Calculated properties

Calculations on the reaction RuO(hfac)* → Ru(hfac)* + O* on Ru(0001) (hfac: hexafluoroacetylacetonate) with RPBE//rev-vdW-DF2 (remark: this method puts whole depositions too far uphill) yield a reaction energy relative to isolated adsorbed species, without coadsorbate interactions of -0.23 eV. Calculations on the reaction Mo((CH3)3CN)2Cl2* + H* → Mo((CH3)3CN)2Cl* + HCl* on Mo(110) with r2SCAN+rVV10//rev-vdW-DF2 (remark: this method puts whole depositions too far uphill) yield a reaction energy relative to isolated adsorbed species, without coadsorbate interactions of 2.50 eV.